Calculated properties

Formula, Space group, Case, Functional, Result
α-Al₂O₃, "R3̄c, rhombohedral", "substitutional C impurity at the Al site paired with a substitutional Si impurity at the Al site (C_Al–Si_Al), charge +2, C3 symmetry", RPBE at r2SCAN's lattice, mean C–O distance over 3 neighbors of the defect C atom in a 80-site cell with one k-point 1.307 Å; mean Si–O distance over 3 neighbors of the defect Si atom in a 80-site cell with one k-point 1.779 Å
quartz (SiO₂), "P3₂21, trigonal", "substitutional C impurity at the Si site paired with a substitutional F impurity at the O site (C_Si–F_O), charge 0, C1 symmetry", r²SCAN, "interatomic distance d_C–O from the defect C, averaged over 3 adjacent O atoms 1.365 Å; F–Si bond length at the defect 1.577 Å; total spin magnetic moment 1 μ_B"